crystal, symmetry, case, theory, elastic strain energy [meV atom⁻¹], average of the two in-plane principal stresses (tension taken as positive) [GPa]
Ti3NbO8, Pmm2, +2.4% (010) biaxial strain, MACE-MPA-0 (machine-learned potential), 9.004, 3.228